DFT results

orthorhombic BaBr2 (Pnma)
functional: r2SCAN+rVV10
E_form: -2.6 eV per atom
lab value: formation enthalpy -750 kJ/mol

cubic Cu3S4Ti (#215)
functional: r2SCAN+rVV10
E_form: -0.7 eV per atom

orthorhombic CoGe2Sm (#63)
functional: r2SCAN
E_form: -0.6 eV per atom

rhombohedral LaLiO6Ti2 (#146)
functional: r2SCAN
E_form: -3.3 eV per atom

alpha-HgI2 (#137)
functional: r2SCAN+D4
E_form: -0.3 eV per atom
lab value: formation enthalpy -105.4 kJ/mol (coccinite, 298 K)

monoclinic LiO4Re (#13)
functional: r2SCAN
E_form: -1.9 eV per atom
lab value: LiO4Re (phase not stated): formation enthalpy -1060.4 kJ/mol (298.15 K)

Tl2Sn (Cmcm)
functional: r2SCAN
E_form: 0.1 eV per atom

monoclinic As5CuGa2Si2 (#5)
functional: HSE06
E_form: -0.2 eV per atom